Q: What does r2SCAN+rVV10 give for rhombohedral Bi2Se3 in R-3m (-1.5% uniaxial strain along [1-100])?
A: The calculated minimum direct band gap is 0.709 eV.
In experiments on unstrained Bi2Se3 (tetradymite, R-3m), the band gap is 0.27 eV (298 K).

Q: What does B3PW91 give for monoclinic Hf2 Se7 Te1 Zr2 in Pm, #6 (uniaxial strain ε = -0.75% along [100])?
A: The calculated minimum direct band gap is 0.908 eV.

Q: What does HSE12 give for trigonal Ba2 Ca1 Sb2 in P-3m1, #164?
A: The calculated minimum direct band gap is 1.156 eV and the mh* (harmonic average over directions) is 0.321 mₑ.

Q: What does HSE06+D3(BJ) give for monoclinic C10H2I2O2S2 in P21/c, #14 (at 6 gigapascals)?
A: The calculated minimum direct band gap is 0.799 eV and the mh* (harmonic average over directions) is 1.040 mₑ.

Q: What does DFT (r2SCAN) give for rhombohedral Ag3 F7 Ge1 in R3m, #160 (uniaxial strain ε = -1.5% along [11-20])?
A: The calculated minimum direct band gap is 1.245 eV.

Q: What does r2SCAN0 give for GeIF3 in Cmc21 (at 3 GPa)?
A: The calculated minimum direct band gap is 5.016 eV.

Q: What does DFT-PBEsol give for tetragonal F1 O4 Se1 Tl3 in I4/mcm, #140 (uniaxial strain ε = -1.2% along [001])?
A: The calculated minimum direct band gap is 2.728 eV.

Q: What does GW (G₀W₀@PBEsol) give for tetragonal Hg2 Mg1 Pb2 Se5 in I-4m2, #119?
A: The calculated minimum direct band gap is 1.297 eV.

Task: estimate the GW (G₀W₀@r2SCAN) result for trigonal Mo2 Se1 Te7 W2 in P3m1, #156 (uniaxial strain ε = +1% along [1-100]).
Answer: calculated minimum direct band gap 0.808 eV

Q: What does DFT (r2SCAN) give for rhombohedral Cl6 Ni1 Pb1 in R-3, #148?
A: The calculated minimum direct band gap is 0.729 eV.

Q: What does DFT-PBEsol give for MgCd5S3Te3 in P3m1 (remark: doubtful: the gap is so narrow that the bands may be crossed or inverted)?
A: The calculated minimum direct band gap is 0.059 eV.

Q: What does evGW@r2SCAN give for rhombohedral H2 Nb1 O6 Ta1 in R3, #146?
A: The calculated minimum direct band gap is 4.573 eV.